Calculated properties

According to HLE16, Cd₂MgCaSr₂Sb₂As₂ (Cm, monoclinic) has a harmonic average of the effective mass of holes over crystal directions of 0.260 mₑ.